DFT results

TiPtAl2 [Fm-3m, #225] by EAM (force field) -> wavenumber of the lowest-lying optical phonon at the Brillouin zone centre (negative if imaginary) 119.4 cm-1